| Compound | Space group | Case | Functional | Remark | ω_max(Γ) [cm⁻¹] |
|---|---|---|---|---|---|
| Si3Ge2Sn | I-4m2 | uniaxial strain ∥ [001]: -3.6%, transverse dimensions constant | PET-MAD-S 1.6 (machine-learned potential) | without LO-TO splitting | 480 |
| SrCaNBr | R-3m | - | DFT-r2SCAN | without LO-TO splitting | 472 |